We ran r²SCAN ΔSCF on r²SCAN+rVV10 geometries on a Si atom (in C2H7Si; bonded to H and 2 C, and to O of the surface) of the adsorbed product of the step O-SiMe2(NMe2)* → O-SiHMe2* + MeN=CH2 (earlier: SiMe2(NMe2)2 binds at O-H and loses NMe2 as HNMe2) on (101)-oriented α-cristobalite SiO₂ with a single-silanol surface concentration of 4.9 × 10¹⁴ cm⁻² (at a coverage of 0.61/nm²) (remark: not checked against measurements; the product may have lower forms) and found that its Si 2p3/2 core-electron binding energy shift (ΔCEBE) relative to Si attached to 2 N and 2 C in gaseous (Me2N)2SiMe2 is 0.85 eV, its initial-state part of the Si 2p3/2 shift (relative to Si bonded to 2 N and 2 C in gaseous SiMe2(NMe2)2) is 1.13 eV and its final-state (screening) part of the Si 2p3/2 shift (relative to Si bonded to 2 N and 2 C in gaseous SiMe2(NMe2)2) is -0.28 eV.